Calculated properties

| crystal | symmetry | system | method | result |
|---|---|---|---|---|
| wakefieldite (yttrium vanadate) | - | (100)-plane biaxial strain: -1% | HSE06 | electron band mass 1.07 m0 |
| rhombohedral potassium hexafluorobromate(V) (KBrF6) | R-3m, no. 166 | - | SevenNet-l3i5 (machine-learned potential) | formation energy -1.56 eV per atom |
| Pt4Au3 | R3 | - | r2SCAN | ρ 20.03 g/cm3; mean nearest-neighbour distance 2.768 angstrom; a-axis lattice constant 7.519 angstrom; c 6.965 angstrom; mean distance between the gold site and the 12 closest atoms 2.852 angstrom |
| tetragonal K2NiCl5 | I4mm, no. 107 | - | HSE06 | largest atomic spin magnetic moment 0.961 μ_B |
| monoclinic Hf10PdPt | C2/m, no. 12 | same cell size and shape as Ti10PdPt | LDA | electronic density of states near the Fermi level (within about 0.4 eV) 0.855 states/eV per atom |
| orthorhombic Fe4Pt3Ni | Pmmm, no. 47 | - | PBEsol | polycrystalline P-wave velocity 5.101 km s⁻¹; shear sound speed (polycrystalline) 2.733 km s⁻¹; Debye temperature ΘD from the average sound velocity 388.6 K |
| tetragonal Cd2OTe | I-42d, no. 122 | - | r2SCAN | a-axis lattice constant 5.809 angstrom; c 11.37 angstrom; ρ 6.378 g/cm3; mean nearest-neighbour distance 2.382 angstrom; minimum first-shell distance around Cd 2.229 angstrom; distance from Cd to its farthest first-shell neighbor 2.229 angstrom |
| hexagonal RbBeSb | P63/mmc, no. 194 | - | HSE06 | average volume per atom 29.8 Å³ per atom |